formula & functional & remark & activation energy from the adsorbed reactant [eV] \\
\hline
reaction MoCpN(CO)* → MoCpN* + CO* on Mo(110) & r2SCAN+rVV10//rev-vdW-DF2 & the same calculation in rev-vdW-DF2 missed its lab check & 0.92 \\
the reaction Ni(PF3)3* → Ni(PF3)2* + PF3* on Si-terminated NiSi2(111) & optB88-vdW//rev-vdW-DF2 & the same calculation in rev-vdW-DF2 missed its lab check; the saddle has no imaginary mode on a rigid slab & 0.11 \\
dissociation of adsorbed Ru(OH) into Ru* and OH* on Ru(10$\bar{1}$5) & optB88-vdW//rev-vdW-DF2 & the same calculation in rev-vdW-DF2 missed its lab check & 0.50 \\
elementary step Al(N(CH$_{3}$)$_{2}$)Cl* → Cl* + Al(N(CH$_{3}$)$_{2}$)* on the Al/Sc termination of Al$_{3}$Sc(111) & optB88-vdW//rev-vdW-DF2 & the same calculation in rev-vdW-DF2 missed its lab check & 0.48 \\